Computed values

compound  case  method  remark  calculated mean position of the majority-spin Sb p level in the band gap with respect to the valence band top [eV]  calculated E − EV at the bottom of the majority-spin Sb p gap level [eV]  calculated top of the majority-spin-channel Sb p defect band in the gap, referenced to the VBM [eV]  occupancy of the majority-spin Sb p level in the band gap [%]  share on Sb of the majority-spin Sb p level in the gap [%]
Sb-doped MgZnO2 (Pmc2₁), 12.5% Sb_Mg, 2.6×10²¹ cm⁻³  ordered alloy, periodic neutral dopants, undoped r2SCAN lattice, site symmetry m, no SOC  HSE06 on r²SCAN geometries  not checked against measurements; the host is distorted throughout the cell; another form is close in energy, and other methods may prefer it  3.50  3.45  3.56  100  54